Computed values

ScHf2Zr3N6 [C2/m], (010) surface, 14.4 Å film / r²SCAN+SOC / E_vac − EF: 2.98 eV